{"formula": "Zn4SSeTe2", "sg": "I-4", "xc": "hybrid DFT (HSE06)", "V/N [A^3/atom]": 25.0}